Calculated properties

AgTaWO6 (Pna21), temperature: 300; r2SCAN; κL,c(300 K) from DFT (r2SCAN) + phonon BTE: 1.50 W/m-K
Sr2VBr6 (C2/m); r²SCAN+U+rVV10 (remark: the magnetic order is undecided); magnetic moment per atom: 0.33 μB/atom
Cr1 Ir3 (P-6m2, No. 187); r2SCAN; max. atomic moment: 2.13 μ_B; magnetic polarization J: 0.00 T; spin polarization ratio at the Fermi energy (absolute value): 0.00 %; energy of the lowest non-ferromagnetic order relative to the ferromagnetic state: -123 meV per magnetic atom
chalcopyrite BeSnAs2 (I-42d, No. 122), temperature: 300, mass of: Be, mass: 65.4; Boltzmann equation in r²SCAN, with Be's mass set to 65.4; directionally averaged κL at 300 K from the r2SCAN phonon BTE with one element's mass altered: 20.25 W/m-K; r2SCAN Boltzmann-transport lattice thermal conductivity κl along the best-conducting direction at 300 K after mass substitution on one element: 20.66 W/m-K; r2SCAN BTE phonon thermal conductivity κph in the direction of poorest heat conduction at 300 K, with one element assigned a different mass: 19.44 W/m-K; r2SCAN-BTE phonon thermal conductivity anisotropy factor (highest/lowest direction) at 300 K after changing the atomic mass of one element: 1.06; mean phonon thermal conductivity of the isotopically pure crystal at 300 K from the Boltzmann transport equation in r2SCAN, with the mass of one element altered: 20.73 W/m-K; average frequency-normalised phonon broadening at 300 K from Boltzmann transport in r2SCAN with a modified mass for one element: 0.47 %